DFT results

compound & system & method & remark & result \\
\hline
ring-closed C(C(C)(CH3))CHCHC(CH3)CHCH adsorbed on ruthenium (0001) & - & r2SCAN+rVV10//rev-vdW-DF2 & the same calculation in rev-vdW-DF2 missed its lab check & formation energy referenced to gas-phase CH4 and H2 7.70 eV \\
molecular O2 interstitial defect in a-InGaZnO4 cooled at a rate of 3 K ps⁻¹ & at a site beside a void where it rests at charge 0 as a triplet O2 molecule, with O bonded to Zn at 2.25 Å, and O bonded to In at 2.52 Å, Fermi level at the conduction band minimum, against O2 gas & HSE06 (relaxed in HSE06) & a learned potential made the glass; not checked against measurements, and a related check on crystals missed; without dispersion; one site in one model & E_f (q = 0) 1.34 eV; E_f (q = -1) 0.35 eV; E_f (q = -2) -0.14 eV \\
(CH3)3CN adsorbed on Mo(110) precovered with 10.7 O per nm² & 1.12 nm² cell & rev-vdW-DF2 & this method missed its lab check on clean surfaces; the layer has a lower arrangement that the search missed & formation energy E_f with respect to gaseous CH4, NH3 and H2 0.78 eV; ΔE_ads relative to the clean surface (positive = weaker adsorption) 0.10 eV \\